CuBS2 (I-42d), +2% biaxial strain in the (110) plane / PBEsol / static dielectric constant: 9.9